Simulation summary

- Mg-Rh-In compound MgRhIn$_4$ in I4/mcm: DFT (r2SCAN) modulus of rigidity 20 GPa, Young's modulus E 55 GPa
- grumiplucite (Bi$_2$HgS$_4$): r2SCAN+rVV10 modulus of rigidity 15 GPa, Young's modulus E 39 GPa
- calcium copper zinc phosphide (Ca$_2$CuZn$_2$P$_3$) in P6$_3$/mmc: r2SCAN+rVV10 modulus of rigidity 54 GPa, Young's modulus E 132 GPa
- niobium vanadium carbide (NbV$_2$C) in Cmcm: DFT (r2SCAN) modulus of rigidity 153 GPa, Young's modulus E 383 GPa
- TiBe$_{15}$Si$_{16}$As$_{32}$ in I$\bar{4}$: DFT (r2SCAN) modulus of rigidity 59 GPa, Young's modulus E 143 GPa
- bcc Ta: DFT (r2SCAN) modulus of rigidity 66 GPa, Young's modulus E 180 GPa [expt.: shear modulus 68.9 GPa, Young's modulus 190 GPa]
- holmium manganese germanide (HoMn$_2$Ge$_2$) in I4/mmm: DFT (r2SCAN) modulus of rigidity 51 GPa, Young's modulus E 128 GPa
- Y$_2$C electride in R$\bar{3}$m: r2SCAN+rVV10 modulus of rigidity 31 GPa, Young's modulus E 80 GPa
- ordered ZnTe$_{0.25}$Se$_{0.75}$ in R3m: r2SCAN+rVV10 modulus of rigidity 28 GPa, Young's modulus E 74 GPa
- bismuth zinc vanadium oxide (BiZnVO$_5$) in P2$_1$/c: r2SCAN+U modulus of rigidity 34 GPa, Young's modulus E 88 GPa
- cerium nickel rhodium boride (CeNiRh$_2$B) in P4mm: DFT (r2SCAN) modulus of rigidity 37 GPa, Young's modulus E 104 GPa
- Cs2HgF4 in I4/mmm: r2SCAN+rVV10 modulus of rigidity 11 GPa, Young's modulus E 31 GPa
- Sb3AsTe6 in Cm: r2SCAN+D4 modulus of rigidity 18 GPa, Young's modulus E 45 GPa
- Mg-Ag-Ga compound Mg$_2$Ag$_5$Ga$_3$ in C2/c: DFT (r2SCAN) modulus of rigidity 26 GPa, Young's modulus E 70 GPa
- magnesium manganese oxide (Mg$_8$Mn$_3$O$_{11}$) in R$\bar{3}$m: r2SCAN+U modulus of rigidity 110 GPa, Young's modulus E 270 GPa
- Ba$_8$Ca$_8$Mo$_7$TeF$_{56}$ in P1: r2SCAN+U modulus of rigidity 18 GPa, Young's modulus E 49 GPa